Simulation summary

According to r²SCAN, B solute occupying an interstice in the Σ9 (114)/[11̄0] symmetric tilt GB of bcc Mo (one B per 0.21 nm² of grain boundary, 0 K tensile test along the boundary normal without Poisson contraction, 36-site bicrystal, smallest width 4.5 Å, boundary separation 14 Å, strain referenced to the pristine bicrystal length, tensile positive) (remark: not fully relaxed) has a normal stress (at 22.5% strain) of 26.2 GPa and a normal stress (at 24% strain) of 27.5 GPa.